Calculated properties

Si-N cleavage reaction in the SiN_x wet etch by aqueous NH$_{3}$ (model cluster Si(NH$_{2}$)$_{2}$F-NHSiH$_{3}$), extra explicit waters: 3, etchant: 1 M, mechanism: associative / ωB97M-V/SMD//B3LYP-D4 (remark: this method missed its lab check; the change with temperature is unreliable; probably overstates the barrier, as another protonated group would leave first; ωB97M-V's Si-N barriers are far below those from measured etch rates) / ΔG‡(80 °C, largest rise from reactants or any earlier minimum): 92.0 kJ/mol / log10 of the per-bond transition state theory rate in s⁻¹ at 80 °C in 1 M etchant: -0.7
Ti(OH)$_{3}$-NH$_{2}$ + HF reaction in water (Ti–N cleavage, cluster model of an oxidized Ti nitride surface), with 3 extra explicit water molecules and 1 M etchant, route where the new group first attaches to the metal / ωB97M-V/SMD//B3LYP-D4 (remark: this method missed its lab check; the change with temperature is unreliable; the metal has fewer neighbors than in many solids, so may react far more easily than its film; the metal may hold too few waters; ωB97M-V's barriers on metals are below measured ones) / ΔG‡(80 °C, largest rise from reactants or any earlier minimum): 32.8 kJ/mol / log10 of the per-bond transition state theory rate in s⁻¹ at 80 °C in 1 M etchant: 8.0
the aqueous cleavage of the Si-N bond of Si(NH2)2(OH)-NHSiH3 (a cluster model of silicon nitride) by water (helped by H2PO4⁻), 3 further explicit waters, etchant at 1 mol/L, associative path / ωB97M-V/SMD//B3LYP-D4 (remark: this method missed its lab check; the change with temperature is unreliable; probably overstates the barrier, as another protonated group would leave first; ωB97M-V's Si-N barriers are far below those from measured etch rates) / ΔG‡(80 °C, largest rise from reactants or any earlier minimum): 50.4 kJ/mol / log10 of the per-bond transition state theory rate in s⁻¹ at 80 °C in 1 M etchant: 5.4 / ΔG‡(160 °C, largest rise from reactants or any earlier minimum): 52.1 kJ/mol / log10 of the per-bond transition state theory rate in s⁻¹ at 160 °C in 1 M etchant: 6.7
aqueous etch step in which OH⁻ breaks the Si-O bond of the Sn-silicate cluster Si(OH)$_{3}$-OSn(OH)$_{3}$, extra explicit waters: 3, etchant: 1 M, mechanism: associative / ωB97M-V/SMD//B3LYP-D4 (remark: this method missed its lab check; the change with temperature is unreliable; the metal has fewer neighbors than in many solids, so may react far more easily than its film; the metal may hold too few waters; forms with a further bridge, which can be much lower, were left out) / ΔG‡(80 °C, largest rise from reactants or any earlier minimum): 99.3 kJ/mol / log10 of the per-bond transition state theory rate in s⁻¹ at 80 °C in 1 M etchant: -1.8
W–O bond cleavage in WO$_{2}$(OH)-OWO$_{2}$OH (a cluster model of WO$_{3}$) by NH$_{3}$ in aqueous solution, with 3 extra explicit water molecules and 1 M etchant, route where the new group first attaches to the metal / ωB97M-V/SMD//B3LYP-D4 (remark: this method missed its lab check; the change with temperature is unreliable; the metal has fewer neighbors than in many solids, so may react far more easily than its film; the metal may hold too few waters; ωB97M-V's barriers on metals are below measured ones; forms with a further bridge, which can be much lower, were left out) / ΔG‡(80 °C, largest rise from reactants or any earlier minimum): 69.3 kJ/mol / log10 of the per-bond transition state theory rate in s⁻¹ at 80 °C in 1 M etchant: 2.6
the aqueous cleavage of the Ge-O bond of Ge(OH)3-OGe(OH)3 (a cluster model of GeO2) by water (helped by NH3), 3 further explicit waters, etchant at 1 mol/L, associative path / ωB97M-V/SMD//B3LYP-D4 (remark: this method missed its lab check; the change with temperature is unreliable) / ΔG‡(80 °C, largest rise from reactants or any earlier minimum): 46.2 kJ/mol / log10 of the per-bond transition state theory rate in s⁻¹ at 80 °C in 1 M etchant: 6.0
Si(CH$_{3}$)$_{2}$(OH)–CH$_{3}$ + F⁻(aq) (Si–C cleavage, low-k OSG cluster model), 3 additional explicit water molecules, 1 M etchant, direct pathway without adduct formation / ωB97M-V/SMD//B3LYP-D4 (remark: this method missed its lab check; the change with temperature is unreliable) / ΔG‡(80 °C, largest rise from reactants or any earlier minimum): 181.5 kJ/mol / log10 of the per-bond transition state theory rate in s⁻¹ at 80 °C in 1 M etchant: -14.0
the aqueous cleavage of the Si-O bond of Si(CH3)2F-OSiH3 (a cluster model of a low-k organosilicate) by acid hydrolysis with H3O⁺, 3 further explicit waters, etchant at 1 mol/L, associative path / ωB97M-V/SMD//B3LYP-D4 (remark: this method missed its lab check; the change with temperature is unreliable; probably too high, as the hydronium must stay beside the bond) / ΔG‡(80 °C, largest rise from reactants or any earlier minimum): 107.6 kJ/mol / log10 of the per-bond transition state theory rate in s⁻¹ at 80 °C in 1 M etchant: -3.1 / ΔG‡(160 °C, largest rise from reactants or any earlier minimum): 123.1 kJ/mol / log10 of the per-bond transition state theory rate in s⁻¹ at 160 °C in 1 M etchant: -1.9
Si-N bond breaking by H2O (H$_{2}$SO$_{4}$-assisted, aqueous, Si3N4 cluster model Si(NHSiH$_{3}$)$_{2}$F-NHSiH$_{3}$), 3 more waters included explicitly, 1 mol dm⁻³ etchant with its components already associated, proceeds associatively / ωB97M-V/SMD//B3LYP-D4 (remark: this method missed its lab check; the change with temperature is unreliable; ωB97M-V's Si-N barriers are far below those from measured etch rates) / ΔG‡ at 80 °C (maximum rise in G from the reactants or any prior on- or off-path minimum): 70.9 kJ/mol / log10 of the per-bond transition state theory rate in s⁻¹ at 80 °C with 1 M preformed etchant complex: 2.4 / ΔG‡ at 160 °C (maximum rise in G from the reactants or any prior on- or off-path minimum): 73.8 kJ/mol / log10 of the per-bond transition state theory rate in s⁻¹ at 160 °C with 1 M preformed etchant complex: 4.1
hydrolysis of the Si–O bond in SiH(OSiH$_{3}$)$_{2}$–OSiH$_{3}$ (hydrogen silsesquioxane cluster model) in water, associative pathway in pure water, 3 extra explicit H2O / ωB97M-V/SMD//B3LYP-D4 (remark: this method missed its lab check; the change with temperature is unreliable) / ΔG‡(80 °C, largest rise from reactants or any earlier minimum): 96.6 kJ/mol / decadic logarithm of the Eyring–Polanyi rate per bond in s⁻¹ at 80 °C in neat water: -1.4 / ΔG‡(160 °C, largest rise from reactants or any earlier minimum): 112.0 kJ/mol / decadic logarithm of the Eyring–Polanyi rate per bond in s⁻¹ at 160 °C in neat water: -0.5
aqueous cleavage of the Si-H bond of Si(SiH3)(CH3)(OH)-H (a cluster model of silicon with carbon) by HF, extra explicit waters: 3, etchant: 1 M, mechanism: associative / ωB97M-V/SMD//B3LYP-D4 (remark: this method missed its lab check; the change with temperature is unreliable) / ΔG‡(80 °C, largest rise from reactants or any earlier minimum): 80.4 kJ/mol / log10 of the per-bond transition state theory rate in s⁻¹ at 80 °C in 1 M etchant: 1.0
Ge-Ge bond oxidation by HO$_{2}$⁻ in water (Ge cluster model GeH$_{2}$(OH)-GeH$_{3}$), +3 explicit H2O, 1 M etchant, 1-step oxidation / ωB97M-V/SMD//B3LYP-D4 (remark: this method missed its lab check; the change with temperature is unreliable; ωB97M-V's barriers for Ge and SiGe are far above those from measured etch rates) / ΔG‡(80 °C, largest rise from reactants or any earlier minimum): 95.4 kJ/mol / log10 of the per-bond transition state theory rate in s⁻¹ at 80 °C in 1 M etchant: -1.2
aqueous Si(OH)$_{2}$F-OSi(OH)$_{3}$ + HF + H$_{3}$O⁺ reaction (Si–O cleavage, SiO$_{2}$ cluster model), 3 more waters included explicitly, 1 mol dm⁻³ etchant with its components already associated, proceeds associatively / ωB97M-V/SMD//B3LYP-D4 (remark: this method missed its lab check; the change with temperature is unreliable) / ΔG‡(80 °C, largest rise from reactants or any earlier minimum): 51.4 kJ/mol / log10 of the per-bond transition state theory rate in s⁻¹ at 80 °C with 1 M preformed etchant complex: 5.3
aqueous cleavage of the Ti-N bond of Ti(OH)3-NHTi(OH)3 (a cluster model of the oxidised surface of a nitride of Ti) by two HF, 3 extra explicit H2O, [preassociated etchant] = 1 M, via initial coordination of the entering group to the metal / ωB97M-V/SMD//B3LYP-D4 (remark: this method missed its lab check; the change with temperature is unreliable; rough, as its top isn't a saddle; the metal has fewer neighbors than in many solids, so may react far more easily than its film; the metal may hold too few waters; ωB97M-V's barriers on metals are below measured ones; forms with a further bridge, which can be much lower, were left out) / ΔG‡(80 °C, largest rise from reactants or any earlier minimum): 41.6 kJ/mol / log10 of the per-bond transition state theory rate in s⁻¹ at 80 °C with 1 M preformed etchant complex: 6.7
aqueous cleavage of the Ge-N bond of Ge(OH)3-NHGeH3 (a cluster model of germanium oxynitride) by HF with H3O⁺, 3 more waters included explicitly, 1 mol dm⁻³ etchant with its components already associated, proceeds associatively / ωB97M-V/SMD//B3LYP-D4 (remark: this method missed its lab check; the change with temperature is unreliable) / ΔG‡(80 °C, largest rise from reactants or any earlier minimum): 56.4 kJ/mol / log10 of the per-bond transition state theory rate in s⁻¹ at 80 °C with 1 M preformed etchant complex: 4.5
the aqueous cleavage of the Si-O bond of Si(OH)3-OSiH3 (a cluster model of SiO2) by HF2⁻, no further explicit waters, etchant at 1 mol/L, associative path / ωB97M-V/SMD//B3LYP-D4 (remark: this method missed its lab check; the change with temperature is unreliable; with so few waters the separated reactants lie too high, so the etchant seems too reactive) / ΔG‡(80 °C, largest rise from reactants or any earlier minimum): 37.1 kJ/mol / log10 of the per-bond transition state theory rate in s⁻¹ at 80 °C in 1 M etchant: 7.4
Hf-O hydrolysis step in acidic wet etching of HfO$_{2}$ (modeled by the Hf(OH)$_{2}$F-OHf(OH)$_{3}$ cluster) with aqueous H$_{3}$O⁺, with 3 extra water molecules treated explicitly, 1 mol L⁻¹ etchant, via hydrolysis / ωB97M-V/SMD//B3LYP-D4 (remark: this method missed its lab check; the change with temperature is unreliable; the metal has fewer neighbors than in many solids, so may react far more easily than its film; the metal may hold too few waters; ωB97M-V's barriers on metals are below measured ones; forms with a further bridge, which can be much lower, were left out) / ΔG‡(80 °C, largest rise from reactants or any earlier minimum): 68.0 kJ/mol / log10 of the per-bond transition state theory rate in s⁻¹ at 80 °C in 1 M etchant: 2.8 / ΔG‡(160 °C, largest rise from reactants or any earlier minimum): 70.9 kJ/mol / log10 of the per-bond transition state theory rate in s⁻¹ at 160 °C in 1 M etchant: 4.4
Si–O bond-breaking reaction of SiH(SiH$_{3}$)$_{2}$-OH (a cluster representing silicon) with H$_{3}$PO$_{4}$ in water, 3 additional explicit water molecules, 1 M etchant, direct pathway without adduct formation / ωB97M-V/SMD//B3LYP-D4 (remark: this method missed its lab check; the change with temperature is unreliable) / ΔG‡(80 °C, largest rise from reactants or any earlier minimum): 69.2 kJ/mol / log10 of the per-bond transition state theory rate in s⁻¹ at 80 °C in 1 M etchant: 2.6 / ΔG‡(160 °C, largest rise from reactants or any earlier minimum): 85.2 kJ/mol / log10 of the per-bond transition state theory rate in s⁻¹ at 160 °C in 1 M etchant: 2.7
aqueous Si–H oxidation of Si(OH)$_{2}$F-H with H$_{2}$O$_{2}$ as the oxidant, with 3 extra water molecules treated explicitly, 1 mol L⁻¹ etchant, oxidation via a multistep mechanism / ωB97M-V/SMD//B3LYP-D4 (remark: this method missed its lab check; the change with temperature is unreliable) / ΔG‡(80 °C, largest rise from reactants or any earlier minimum): 113.9 kJ/mol / log10 of the per-bond transition state theory rate in s⁻¹ at 80 °C in 1 M etchant: -4.0
the aqueous cleavage of the Al-N bond of Al(OH)2(H2O)-NHAl(OH)2(H2O) (a cluster model of AlN) by OH⁻, 3 further explicit waters, etchant at 1 mol/L, hydrolysis / ωB97M-V/SMD//B3LYP-D4 (remark: this method missed its lab check; the change with temperature is unreliable; the metal has fewer neighbors than in many solids, so may react far more easily than its film; the metal may hold too few waters; ωB97M-V's barriers on metals are below measured ones; forms with a further bridge, which can be much lower, were left out) / ΔG‡(80 °C, largest rise from reactants or any earlier minimum): 50.2 kJ/mol / log10 of the per-bond transition state theory rate in s⁻¹ at 80 °C in 1 M etchant: 5.4
Al–Sb bond cleavage in Al(OH)$_{2}$(H$_{2}$O)-SbH$_{2}$ (a cluster model of AlSb) by HBr in aqueous solution, 3 extra explicit H2O, [preassociated etchant] = 1 M, via initial coordination of the entering group to the metal / ωB97M-V/SMD//B3LYP-D4 (remark: this method missed its lab check; the change with temperature is unreliable; the metal has fewer neighbors than in many solids, so may react far more easily than its film; the metal may hold too few waters; ωB97M-V's barriers on metals are below measured ones) / ΔG‡(80 °C, largest rise from reactants or any earlier minimum): 39.8 kJ/mol / log10 of the per-bond transition state theory rate in s⁻¹ at 80 °C with 1 M preformed etchant complex: 7.0
wet-etch step in which aqueous F⁻ breaks the Ge-Si bond of the SiGe cluster model Ge(SiH$_{3}$)F$_{2}$-SiH$_{3}$, extra explicit waters: 3, etchant: 1 M, mechanism: associative / ωB97M-V/SMD//B3LYP-D4 (remark: this method missed its lab check; the change with temperature is unreliable; B3LYP-D4 and ωB97M-V disagree, so the saddle may be misplaced; ωB97M-V's barriers for Ge and SiGe are far above those from measured etch rates) / ΔG‡(80 °C, largest rise from reactants or any earlier minimum): 142.2 kJ/mol / log10 of the per-bond transition state theory rate in s⁻¹ at 80 °C in 1 M etchant: -8.2
the aqueous cleavage of the Si-C bond of SiF3-CH3 (a cluster model of a low-k organosilicate) by acid hydrolysis with H3O⁺, 2 further explicit waters, etchant at 1 mol/L, associative path / ωB97M-V/SMD//B3LYP-D4 (remark: this method missed its lab check; the change with temperature is unreliable; probably too high, as the hydronium must stay beside the bond) / ΔG‡(80 °C, largest rise from reactants or any earlier minimum): 196.1 kJ/mol / log10 of the per-bond transition state theory rate in s⁻¹ at 80 °C in 1 M etchant: -16.1 / ΔG‡(160 °C, largest rise from reactants or any earlier minimum): 210.1 kJ/mol / log10 of the per-bond transition state theory rate in s⁻¹ at 160 °C in 1 M etchant: -12.4
HO$_{2}$⁻ oxidation of the silicon–hydrogen bond of SiH$_{3}$-H in aqueous medium, with 3 extra water molecules treated explicitly, 1 mol L⁻¹ etchant, oxidation via a multistep mechanism / ωB97M-V/SMD//B3LYP-D4 (remark: this method missed its lab check; the change with temperature is unreliable) / ΔG‡(80 °C, largest rise from reactants or any earlier minimum): 90.0 kJ/mol / log10 of the per-bond transition state theory rate in s⁻¹ at 80 °C in 1 M etchant: -0.4
aqueous cleavage of the P-O bond of [PH(O)2-OCH2CH3]⁻ by acid hydrolysis with H3O⁺, 3 additional explicit water molecules, 1 M etchant, direct pathway without adduct formation / ωB97M-V/SMD//B3LYP-D4 (remark: this method missed its lab check; the change with temperature is unreliable) / ΔG‡(80 °C, largest rise from reactants or any earlier minimum): 113.6 kJ/mol / log10 of the per-bond transition state theory rate in s⁻¹ at 80 °C in 1 M etchant: -3.9 / ΔG‡(160 °C, largest rise from reactants or any earlier minimum): 128.4 kJ/mol / log10 of the per-bond transition state theory rate in s⁻¹ at 160 °C in 1 M etchant: -2.5
aqueous cleavage of the Si-N bond of SiH3-NHSiH3 (a cluster model of hydrogen-rich nitride or polysilazane) by F⁻, extra explicit waters: 3, etchant: 1 M, mechanism: associative / ωB97M-V/SMD//B3LYP-D4 (remark: this method missed its lab check; the change with temperature is unreliable; rough, as its top isn't a saddle; ωB97M-V's Si-N barriers are far below those from measured etch rates) / ΔG‡(80 °C, largest rise from reactants or any earlier minimum): 83.7 kJ/mol / log10 of the per-bond transition state theory rate in s⁻¹ at 80 °C in 1 M etchant: 0.5
aqueous cleavage of the Ge-O bond of Ge(OH)3-OSiH3 (a cluster model of SiGe's oxide) by HO2⁻ (keeping its O-O bond), extra explicit waters: 3, etchant: 1 M, mechanism: associative / ωB97M-V/SMD//B3LYP-D4 (remark: this method missed its lab check; the change with temperature is unreliable) / ΔG‡(80 °C, largest rise from reactants or any earlier minimum): 46.1 kJ/mol / log10 of the per-bond transition state theory rate in s⁻¹ at 80 °C in 1 M etchant: 6.0
Ga–Sb bond cleavage in GaCl$_{2}$(H$_{2}$O)-SbH$_{2}$ (a cluster model of GaSb) by HCl in aqueous solution, 3 extra explicit H2O, [preassociated etchant] = 1 M, via initial coordination of the entering group to the metal / ωB97M-V/SMD//B3LYP-D4 (remark: this method missed its lab check; the change with temperature is unreliable; the metal has fewer neighbors than in many solids, so may react far more easily than its film; the metal may hold too few waters; ωB97M-V's barriers on metals are below measured ones) / ΔG‡(80 °C, largest rise from reactants or any earlier minimum): 70.5 kJ/mol / log10 of the per-bond transition state theory rate in s⁻¹ at 80 °C with 1 M preformed etchant complex: 2.4
B-O bond-breaking step in the acid hydrolysis of borosilicate glass by aqueous H$_{3}$O⁺ (cluster model B(OH)$_{2}$-OSi(OH)$_{3}$), 1 further explicit water, etchant at 1 mol/L, associative path / ωB97M-V/SMD//B3LYP-D4 (remark: this method missed its lab check; the change with temperature is unreliable; with so few waters the separated reactants lie too high, so the etchant seems too reactive) / ΔG‡(80 °C, largest rise from reactants or any earlier minimum): 82.8 kJ/mol / log10 of the per-bond transition state theory rate in s⁻¹ at 80 °C in 1 M etchant: 0.6 / ΔG‡(160 °C, largest rise from reactants or any earlier minimum): 96.1 kJ/mol / log10 of the per-bond transition state theory rate in s⁻¹ at 160 °C in 1 M etchant: 1.4
Si(OH)$_{3}$-NHSiH$_{3}$ + NH$_{4}$⁺/HF$_{2}$⁻ reaction in water (Si–N cleavage, silicon nitride cluster model), 3 more waters included explicitly, 1 mol dm⁻³ etchant with its components already associated, proceeds associatively / ωB97M-V/SMD//B3LYP-D4 (remark: this method missed its lab check; the change with temperature is unreliable; ωB97M-V's Si-N barriers are far below those from measured etch rates) / ΔG‡(80 °C, largest rise from reactants or any earlier minimum): 58.3 kJ/mol / log10 of the per-bond transition state theory rate in s⁻¹ at 80 °C with 1 M preformed etchant complex: 4.2
Si–Br cleavage reaction of SiH$_{3}$-Br with HF$_{2}$⁻ in water, extra explicit waters: 3, etchant: 1 M, mechanism: associative / ωB97M-V/SMD//B3LYP-D4 (remark: this method missed its lab check; the change with temperature is unreliable; rough, as its top isn't a saddle) / ΔG‡(80 °C, largest rise from reactants or any earlier minimum): 36.1 kJ/mol / log10 of the per-bond transition state theory rate in s⁻¹ at 80 °C in 1 M etchant: 7.5
cleavage of the Si–Si bond in the Si cluster model Si(SiH$_{3}$)F$_{2}$-SiH$_{3}$ by HF in water, extra explicit waters: 6, etchant: 1 M, mechanism: associative / ωB97M-V/SMD//B3LYP-D4 (remark: this method missed its lab check; the change with temperature is unreliable; B3LYP-D4 and ωB97M-V disagree, so the saddle may be misplaced) / ΔG‡(80 °C, largest rise from reactants or any earlier minimum): 84.1 kJ/mol / log10 of the per-bond transition state theory rate in s⁻¹ at 80 °C in 1 M etchant: 0.4